Simulation summary

When substitutional Mo on Al sites at the Σ3 (112)[1-10] STGB in CsCl-structured RuAl (2.29 solutes per nm² of boundary) is calculated with DFT (r2SCAN), the shortest Mo–Ru interatomic distance is 2.54 Å, the shortest Mo–Al interatomic distance is 3.00 Å, the Bader charge of the Mo solute is 0.83 e and the expansion normal to the boundary relative to the clean boundary is 0.05 Å.